gas-phase dissociative ionization e⁻ + Si(nPr)Cl → SiCl + nPr⁺ (rearranged) + 2 e⁻
functional: r2SCAN-D4//ωB97X-D3(BJ)
remark: not checked against measurements
thermochemical threshold at 0 K: 9.95 eV

dissociation of an isolated PbOCl molecule into PbCl and O⁻ upon capture of a free electron
functional: ωB97M-V//ωB97X-D3(BJ)
remark: not checked against measurements
thermochemical threshold at 0 K: 1.16 eV

the gas-phase dissociative ionization e⁻ + MoCl3(NCMe)2 → MoCl2(NCMe)2 + Cl⁺ + 2 e⁻, NCMe: acetonitrile
functional: ωB97M-V//ωB97X-D3(BJ)
remark: not checked against measurements
thermochemical threshold at 0 K: 16.40 eV

gas-phase ion-pair dissociation e⁻ + TiCl$_4$(AsH$_3$) → TiCl$_3$(AsH$_3$)⁺ + Cl⁻ + e⁻
functional: r2SCAN-D4//ωB97X-D3(BJ)
remark: not checked against measurements
thermochemical threshold at 0 K: 7.29 eV

dissociative electron ionisation of an isolated C$_2$F$_3$I molecule into C$_2$F$_3$⁺, atomic iodine and 2 outgoing electrons, parent molecule: trifluoroiodoethylene
functional: ωB97M-V//ωB97X-D3(BJ)
remark: a ground state's spin is unsure
thermochemical threshold at 0 K: 12.74 eV

gas-phase ion-pair formation e⁻ + HiPr-fmd → iPr-fmd⁺ (rearranged) + H⁻ + e⁻, parent molecule: N,N'-diisopropylformamidine
functional: PBE0-D3(BJ)//ωB97X-D3(BJ)
remark: not checked against measurements
thermochemical threshold at 0 K: 9.06 eV

dissociative electron ionisation of an isolated SiHFBrI molecule into SiHFI⁺, atomic bromine and 2 outgoing electrons
functional: PBE0-D3(BJ)//ωB97X-D3(BJ)
remark: not checked against measurements
thermochemical threshold at 0 K: 11.75 eV

gas-phase ion-pair formation e⁻ + n-C3F7I → n-C3F7⁺ + I⁻ + e⁻, parent molecule: heptafluoro-1-iodopropane
functional: PBE0-D3(BJ)//ωB97X-D3(BJ)
remark: not checked against measurements
thermochemical threshold at 0 K: 8.31 eV

gas-phase EI fragmentation pathway AsI$_2$ + e⁻ → AsI + I⁺ + 2e⁻
functional: r2SCAN-D4//ωB97X-D3(BJ)
remark: not checked against measurements
thermochemical threshold at 0 K: 12.43 eV

gas-phase dissociative ionization e⁻ + MeCH=NH → CH3CNH⁺ + H + 2 e⁻, parent molecule: ethanimine
functional: B2GP-PLYP-D3(BJ)//ωB97X-D3(BJ)
remark: this method's mean absolute error is over its lab check's limit
thermochemical threshold at 0 K: 10.11 eV

dissociative electron ionisation of an isolated AsO$_2$I molecule into AsOI⁺, atomic oxygen and 2 outgoing electrons
functional: r2SCAN-D4//ωB97X-D3(BJ)
remark: not checked against measurements
thermochemical threshold at 0 K: 12.69 eV

the gas-phase dissociative electron attachment e⁻ + Te(SH)2 → Te(SH) + SH⁻
functional: PBE0-D3(BJ)//ωB97X-D3(BJ)
remark: not checked against measurements
thermochemical threshold at 0 K: 0.02 eV